Calculated properties

[DFT (PBEsol)] In2AlP2As [P3m1], Te substituting for As, 1 in 4 (remark: doubtful): ΔE_sub = 0.72 eV